Computed values

1. AgZnPO4 [I-4]: PBEsol effective mass of electrons 0.43 m₀